Computed values

We ran ωB97X-D3(BJ) on gaseous Mo(vtms)(CO)4⁺ (doublet, cation of: tetracarbonyl(vinyltrimethylsilane)molybdenum) (remark: a structure keeps a stray imaginary mode) and found that its lowest spin population on any one carbonyl ligand from Hirshfeld analysis is 0.01 and its maximum Hirshfeld spin population on a single CO ligand is 0.11.